Calculated properties

ωB97X-D3(BJ) run on gaseous CuCp(NCMe)⁺, doublet, cation of: (acetonitrile)(cyclopentadienyl)copper finished: zero-point energy = 3.488 eV
vdW-DF2 run on H2Se adsorbed on bare NiSi(010), in the setting Pnma, whose b is the shortest axis, coverage 0.89 per nm², intact (remark: not checked against measurements; the thin slab distorts; the surface is metastable, as it has a lower form; at best metastable, as a reacted form is lower in r2SCAN+rVV10) finished: adsorption energy (negative if bound) = -0.36 eV
ωB97M-V without VV10//ωB97X-D3(BJ) run on gaseous MoFCl3, name: trichlorofluoromolybdenum (remark: not checked against measurements) finished: mean static electronic polarizability = 12.7 Å³
rev-vdW-DF2//r²SCAN+rVV10 run on bare tungsten(110), reaction [C2H5S]* + HfCl4 → Cl* + [C2H5S]HfCl3 at a full inhibitor layer of diethyl disulfide (bound by Et2S2 → 2 C2H5S*; 2.7 per nm²), surface cell area 1.48 nm² (remark: not checked against measurements; from a constrained structure, not a true saddle) finished: transition-state energy (relative to the separated reactants) = 0.21 eV, activation barrier (from the adsorbed state) = 0.64 eV
r²SCAN run on NiAl in Pm-3m, free-standing 0.61 nm thick (110) film, 3 atomic layers, with 8.6 O atoms/nm² adsorbed in an ordered layer on the top face, 300 K, current along [1-10] (remark: not checked against measurements) finished: ballistic conductance per width (Fermi level shifted by -0.2 eV) = 2.46 G₀/nm, ballistic conductance per width (Fermi level shifted by -0.1 eV) = 2.67 G₀/nm, ballistic conductance per width (Fermi level shifted by +0.1 eV) = 3.23 G₀/nm, ballistic conductance per width (Fermi level shifted by +0.2 eV) = 2.73 G₀/nm
scalar-relativistic r²SCAN run on two-atom system of uncharged He and Hf in free space, lowest state found, referenced to the free atoms (remark: not checked against measurements; lacks spin-orbit coupling, which matters here) finished: interaction energy (3.25 Å apart) = 0.077 eV
r²SCAN+rVV10 run on H2O/Cu2O(111), clean surface, non-dissociative adsorption, θ = 0.81 nm⁻² finished: net Bader charge on the adsorbate = 0.07 e, vacuum level shift on adsorption = -0.42 eV
r²SCAN+rVV10 run on methyl-terminated OSG (SiCOH) with Me/Si = 1.0 (Si22C22O33H66 cell), one Xe atom, site of lowest insertion energy in one supercell, nearest atom of the unperturbed glass 2.66 Å from its center, tightest contact Xe–H 2.84 Å, thermal motion neglected (remark: the glass is a bond-switching model) finished: harmonic wavenumber of the guest with the glass held still (highest mode) = 70 cm-1, harmonic wavenumber of the guest with the glass held still (2nd highest mode) = 50 cm-1, harmonic wavenumber of the guest with the glass held still (3rd highest mode) = 50 cm-1
HSE06-D3(BJ)//r²SCAN+rVV10 run on 4H-SiC(000-1) with single-bilayer steps and hydrogen passivation everywhere but the reaction site, reaction SiCl4(g) → SiCl3* + Cl* (dissociative adsorption) at two neighbouring atoms of a step's edge (bare Si and bare Si), 2.62 nm² supercell (remark: r2SCAN+rVV10 missed its lab check on barriers; a spin crossing wasn't calculated; a structure isn't fully relaxed; its electronic state is in doubt) finished: transition-state energy (relative to the separated reactants) = -0.14 eV
r²SCAN run on TiN(001)/amorphous ZrO2/TiN(001) with an excess of 5.2 O atoms nm⁻², Zr atom (bonded to 7 O at 1.99 to 2.79 Å; bonded to the added O; 3.6 Å into the amorphous ZrO2 from the electrode's outer plane) at interstitial O (1.7 Å into the amorphous ZrO2 from the electrode's outer plane) in a stack (remark: one small model of the interface; includes a wider rearrangement of the stack; atoms move off their sites) finished: Bader charge of Zr (ground state) = 2.66 e, gain of electrons on the atom with a core hole (in the bands within about 1 eV of the Fermi level) = 0.18
r²SCAN run on interstitial hydrogen in amorphous gallium zinc oxide (Ga:Zn = 5:1), H bound to Ga/Zn at 1.55/2.06 Å, q = -1, no O closer to H than the one at 2.30 Å (remark: a learned potential made the glass; this method's wavenumbers just missed their lab check) finished: highest harmonic wavenumber of H = 2028 cm-1, Bader charge of H = -0.42 e
rev-vdW-DF2 run on Ru(chd)(CO) adsorbed on Al-terminated RuAl(100), chd: 1,3-cyclohexadiene finished: net Bader charge on the adsorbate = -2.02 e, work function change on adsorption (one adsorbate per 1.07 nm²) = 0.17 eV, highest harmonic wavenumber of the adsorbate = 3093 cm-1
r²SCAN run on amorphous In-Ga-Zn oxide (In:Ga:Zn = 2:3:1), O atom (bonded to 2 Ga and 1 Zn; to 1 In, 2 Ga and 1 Zn without the defect; 1.92 Å from the defect) at an O vacancy (charge 0; the missing O was bonded to 1 In and 3 Ga; nearest metals In at 1.8 Å, Ga at 2.0 Å, Ga at 2.3 Å, Ga at 2.3 Å and Zn at 3.5 Å) (remark: such values missed their lab check; a learned potential made the glass) finished: quadrupole coupling C_Q of ¹⁷O = 5.00 MHz, field-gradient asymmetry η = 0.46
r²SCAN+rVV10 run on C2H6 adsorbed on Si0.5Ge0.5(100) terminated by OH at every dimer Si and H at every dimer Ge, on alternating sides of the row, non-dissociative adsorption, θ = 0.82 nm⁻² (remark: one random arrangement of the alloy) finished: deformation energy of the surface = 0.02 eV, deformation energy of the adsorbate = 0.01 eV, interaction energy of the deformed adsorbate and surface = -0.27 eV, nonlocal dispersion term of the adsorption energy = -0.15 eV
r²SCAN run on Sn3Sr in R-3m, relaxed using the r2SCAN functional finished: product ρλ of resistivity and mean free path (constant mean free path, along a) = 28.6 ×10⁻¹⁶ Ω m², product ρλ of resistivity and mean free path (constant mean free path, along c) = 25.7 ×10⁻¹⁶ Ω m², product ρλ of resistivity and mean free path (constant mean free path, from the conductivity's mean over directions) = 27.5 ×10⁻¹⁶ Ω m²
CCSD(T)//PBE0-D3(BJ) run on gas-phase reaction NbCl4(NHMe) → NbCl4 + NHMe (remark: not checked against measurements) finished: bond dissociation enthalpy at 298 K = 265.7 kJ/mol